Simulation summary

crystal & symmetry & theory & calculated band gap [eV] \\
\hline
Cs$_4$OCNCl$_3$ & I4mm & hybrid DFT (HSE06) & 5.59 \\